Simulation summary

Q: What does HSE06 give for the Li2GeO3(010) surface (Cmc2_1, No. 36) (O termination above 2 Li, from the bulk band edges)?
A: The electron affinity is 2.21 eV.

Q: What does r²SCAN+rVV10 give for the (110) surface of ZnSiSb2 (I-42d) (ending in ZnSiSb2 over ZnSiSb2, from the bulk band edges)?
A: The electron affinity is 3.88 eV.

Task: estimate the r²SCAN+U result for the Ba4MnSn3O12(110) surface (Im-3m, No. 229) (a half-occupied layer of O termination above Ba2MnSnO2, from the bulk band edges).
Answer: electron affinity 4.61 eV

Task: estimate the r²SCAN result for the SrTa4O11(10-12) surface (P6_322, No. 182) (O termination above Ta2O, O and 5 O, from the bulk band edges).
Answer: electron affinity 3.09 eV

Task: estimate the HSE06 result for the (010) surface of CaAlB3O7 (Cmme) (ending in CaO over BO, from the bulk band edges).
Answer: electron affinity -0.71 eV

Task: estimate the r²SCAN result for the Y3BiO3(001) surface (C2/m, No. 12) (Y termination above O, from the bulk band edges).
Answer: electron affinity 1.61 eV

Q: What does r²SCAN+U give for the BiMnGeO5(001) surface (C2/c, No. 15) (a half-occupied layer of Mn termination above O, from the bulk band edges)?
A: The electron affinity is 4.85 eV.

Task: estimate the HSE06 result for the SrCd2Sb2(0001) surface (P-3m1, No. 164) (Cd termination above Sb, from the bulk band edges).
Answer: electron affinity 3.59 eV

Task: estimate the HSE06 result for the SrY2O4(001) surface (Cmcm, No. 63) (SrO termination above O, from the bulk band edges).
Answer: electron affinity 0.75 eV

Task: estimate the HSE06 result for the LiSiB6(010) surface (Cmce, No. 64) (Li termination above Si, from the bulk band edges).
Answer: electron affinity 3.95 eV

Q: What does r²SCAN give for the enargite-type Cu3PSe4(100) surface (Cu2Se2 termination above CuPSe2, from the bulk band edges)?
A: The electron affinity is 5.20 eV.

Q: What does HSE06 give for the (100) surface of SrEr2O4 (Pnma) (ending in half a plane of Sr over O, from the bulk band edges) (remark: 4f levels left out)?
A: The electron affinity is -0.97 eV.

Q: What does HSE06 give for the HfSe2S(001) surface (P2_1/m, No. 11) (2 Se termination above Hf, from the bulk band edges)?
A: The electron affinity is 4.97 eV.

Q: What does HSE06 give for the Ba2SnF8(010) surface (C2/m, No. 12) (2 F termination above Ba2SnF4, from the bulk band edges)?
A: The electron affinity is 2.33 eV.

Task: estimate the r²SCAN result for the LaZnSbO(101) surface (P4/nmm, No. 129) (Sb termination above ZnO, from the bulk band edges).
Answer: electron affinity 4.05 eV

Task: estimate the r²SCAN result for the (11-1) surface of FeRuO4 (P21/c) (ending in 0.75 O (out of O) over FeRuO2, from the bulk band edges).
Answer: electron affinity 5.82 eV